Calculated properties

- Hf4MoIr3 (space group I4/mmm): PET-OMat-S (machine-learned potential) c44 75.52 GPa, νH 0.337, longitudinal acoustic velocity (polycrystalline average) 4.244 km/s, aggregate shear-wave velocity VS 2.104 km/s, Debye temperature derived from elastic moduli 270.3 K
- CuGeNS (space group R3m): HSE06 mean density of states in a window of roughly ±0.2 eV centred on EF 0.030 states/eV per atom
- dry ice (carbon dioxide), P = 0.5 GPa: HSEsol calculated direct gap Eg,dir 8.545 eV
- CsScS2 (space group No. 194), P = 2 GPa: r2SCAN effective mass of electrons 0.55 m₀
- FeMn2Ni (space group P2/m): LDA (remark: doubtful) V/N 10.1 Å3/atom
- BaNb4O6 (space group No. 123): LDA V/N 12.6 Å3/atom
- SrGe2Te3 (space group No. 71): PBEsol wavenumber of the lowest-lying optical phonon at the Brillouin zone centre (negative if imaginary) -95.08 cm^-1
- Pd8Sn3 (space group No. 12), uniaxially strained by +1.5% along [100]: HSE06 V/N 16.2 Å3/atom